reaction Ru(EtCp)(dmpd)* → Ru(CH3C(CH)CHC(CH2)CH3)(EtCp)* + H* on Ru(0001) precovered with 1.3 (EtCp) per nm², 1.59 nm² cell, dmpd: 2,4-dimethylpentadienyl | harmonic transition-state theory on RPBE//rev-vdW-DF2 (remark: the barrier may be too high, as the path starts above the reactants' lowest state; may be too fast, as any rise to the separated fragments isn't counted; the reactant is unbound in this method, so this means little) | 200 °C forward rate constant, log10(k/s⁻¹) -2.8 | 300 °C forward rate constant, log10(k/s⁻¹) -0.2 | 400 °C forward rate constant, log10(k/s⁻¹) 1.7